DFT results

According to PET-OMat-S (machine-learned potential), trigonal Cu3CeBi2 (P-3m1) (remark: without LO-TO splitting) has a highest optical phonon frequency at Γ of 136 cm^-1.